C₃Cr₂Gd₂ [C2/m, no. 12] by r²SCAN -> electric field gradient V_zz at Gd -16.5 ×10²¹ V/m², EFG asymmetry parameter η at the Gd site 0.70, Gd quadrupolar coupling constant C_Q (absolute value) 508 MHz, position of the highest-frequency peak in the gadolinium NQR spectrum 274 MHz, electric field gradient V_zz at Cr 1.42 ×10²¹ V/m², EFG asymmetry parameter η at the Cr site 0.36
CuMg₄Pt₂ [R-3m, no. 166] by r²SCAN -> electric field gradient V_zz at Cu 0.79 ×10²¹ V/m², EFG asymmetry parameter η at the Cu site 0.00, Cu quadrupolar coupling constant C_Q (absolute value) 4.22 MHz, position of the highest-frequency peak in the copper NQR spectrum 2.11 MHz
K₂NpPbS₄ [P2/m, no. 10] by r2SCAN+rVV10 -> electric field gradient V_zz at Pb 3.53 ×10²¹ V/m², EFG asymmetry parameter η at the Pb site 0.10
Fe(C3H6O)2(SCN)2 [P-1] by r2SCAN+rVV10 -> electric field gradient V_zz at N -3.21 ×10²¹ V/m², EFG asymmetry parameter η at the N site 0.28, N quadrupolar coupling constant C_Q (absolute value) 1.58 MHz, position of the highest-frequency peak in the nitrogen NQR spectrum 1.30 MHz, electric field gradient V_zz at Fe 20.2 ×10²¹ V/m², EFG asymmetry parameter η at the Fe site 0.57
Al₆ScY₅ [Immm, no. 71] by r²SCAN -> electric field gradient V_zz at Sc -0.43 ×10²¹ V/m², EFG asymmetry parameter η at the Sc site 0.10, Sc quadrupolar coupling constant C_Q (absolute value) 2.26 MHz, position of the highest-frequency peak in the scandium NQR spectrum 0.485 MHz
AuGaLaNi₃ [P2/m, no. 10] by r²SCAN -> electric field gradient V_zz at La 11.7 ×10²¹ V/m², EFG asymmetry parameter η at the La site 0.42, La quadrupolar coupling constant C_Q (absolute value) 58.4 MHz, position of the highest-frequency peak in the lanthanum NQR spectrum 12.3 MHz, electric field gradient V_zz at Ga 8.14 ×10²¹ V/m², EFG asymmetry parameter η at the Ga site 0.31
trigonal elemental selenium [P3₁21, no. 152] by r2SCAN+rVV10 -> electric field gradient V_zz at Se -54.0 ×10²¹ V/m², EFG asymmetry parameter η at the Se site 0.35
CsPbAsCl6 [P312] by r2SCAN+rVV10 -> electric field gradient V_zz at As 0.186 ×10²¹ V/m², EFG asymmetry parameter η at the As site 0.00, As quadrupolar coupling constant C_Q (absolute value) 1.40 MHz, position of the highest-frequency peak in the arsenic NQR spectrum 0.700 MHz, electric field gradient V_zz at Cl 11.6 ×10²¹ V/m², EFG asymmetry parameter η at the Cl site 0.62